Calculated properties

intermetallic Nb₂CuIn (P4/mmm, No. 123) was studied in r2SCAN meta-GGA, where its reflectivity at 450 nm equals 55 %, its reflectivity at 550 nm equals 49 %, its reflectivity at 633 nm equals 51 % and its reflectivity at 650 nm equals 52 %.
Within r2SCAN meta-GGA, ZrCu2Zn3 (P6/mmm) is found to have a reflectivity at 450 nm of 45 %, a reflectivity at 550 nm of 50 %, a reflectivity at 633 nm of 60 % and a reflectivity at 650 nm of 61 %.
intermetallic Mg₃IrZn₂ (P2/m, No. 10) was studied in r2SCAN meta-GGA, where its reflectivity at 450 nm equals 64 %, its reflectivity at 550 nm equals 70 %, its reflectivity at 633 nm equals 72 % and its reflectivity at 650 nm equals 72 %.
intermetallic BaAuGa (P2₁3, No. 198) was studied in r2SCAN meta-GGA, where its reflectivity at 450 nm equals 50 %, its reflectivity at 550 nm equals 47 %, its reflectivity at 633 nm equals 50 % and its reflectivity at 650 nm equals 51 %.
Pd3Au2In3 (P63/mcm) was studied in r2SCAN meta-GGA, where its reflectivity at 450 nm equals 51 %, its reflectivity at 550 nm equals 58 %, its reflectivity at 633 nm equals 67 % and its reflectivity at 650 nm equals 69 %.
Within r2SCAN meta-GGA, the hafnium titanium nickel germanide Hf₂TiNi₄Ge₄ (Immm, No. 71) is found to have a reflectivity at 450 nm of 46 %, a reflectivity at 550 nm of 49 %, a reflectivity at 633 nm of 52 % and a reflectivity at 650 nm of 52 %.
Within r2SCAN meta-GGA, AuNb₄GeC₂ (P6̄m2, No. 187) is found to have a reflectivity at 450 nm of 48 %, a reflectivity at 550 nm of 47 %, a reflectivity at 633 nm of 55 % and a reflectivity at 650 nm of 55 %.
TiVIr6 (P4/mmm) was studied in r2SCAN meta-GGA, where its reflectivity at 450 nm equals 68 %, its reflectivity at 550 nm equals 65 %, its reflectivity at 633 nm equals 65 % and its reflectivity at 650 nm equals 64 %.
Within r2SCAN meta-GGA, intermetallic Y₃Pd₃Cu₂ (Cmcm, No. 63) is found to have a reflectivity at 450 nm of 46 %, a reflectivity at 550 nm of 49 %, a reflectivity at 633 nm of 55 % and a reflectivity at 650 nm of 56 %.
Within r2SCAN+U+rVV10, the cesium thallium copper chloride Cs₂TlCu₂Cl₆ (C2/m, No. 12) is found to have a reflectivity at 450 nm of 8 %, a reflectivity at 550 nm of 5 %, a reflectivity at 633 nm of 8 % and a reflectivity at 650 nm of 8 %.
Mg8NiIn5 (I-4) was studied in r2SCAN meta-GGA, where its reflectivity at 450 nm equals 82 %, its reflectivity at 550 nm equals 81 %, its reflectivity at 633 nm equals 81 % and its reflectivity at 650 nm equals 81 %.
the hafnium tantalum copper silicide HfTaCu₂Si₄ (P4mm, No. 99) was studied in r2SCAN meta-GGA, where its reflectivity at 450 nm equals 50 %, its reflectivity at 550 nm equals 54 %, its reflectivity at 633 nm equals 60 % and its reflectivity at 650 nm equals 60 %.